DFT results

| Crystal | Space group | System | Theory | Remark | Result |
|---|---|---|---|---|---|
| Ti0.25Hf0.75 | P63/mmc | random alloy | r²SCAN | - | mean nearest-neighbour Ti–Ti distance 3.05 Å; mean first-shell distance R for Ti–Hf pairs 3.09 Å; mean nearest-neighbour Hf–Hf distance 3.12 Å |
| Sr3V1.5P0.5O8 | R-3m, #166 | substitutionally disordered alloy | r²SCAN | - | enthalpy of formation -3.13 eV per atom |
| SiO2 | P3221 | Fe migration by the interstitial mechanism, α-quartz, charge +2, unpaired electrons: 4 | HSE | - | migration barrier along [0 0 1] 0.09 eV |
| ZrO2 | - | H migration by the interstitial mechanism, tetragonal, charge +1 | HSE | this method missed its lab check | migration energy Em for 3D transport 0.37 eV |